DFT results

Crystal & System & Theory & Remark & ¹⁷O quadrupolar coupling constant C_Q [MHz] \\
\hline
amorphous InGaZnO4 with a low mass density of 5.53 g cm⁻³ & O atom (bonded to 1 In, 2 Ga and 1 Zn; to 1 In and 2 Ga without the defect; 3.38 Å from the defect) at an O vacancy holding two H (charge +2; as one H on metal and a hydroxyl; the missing O was bonded to 1 Ga and 2 Zn; nearest metals Ga at 2.1 Å, Zn at 2.2 Å, Zn at 2.5 Å, Zn at 3.3 Å and Ga at 3.9 Å) & HSE06 on r2SCAN geometries & such values missed their lab check; a learned potential made the glass & -2.75 \\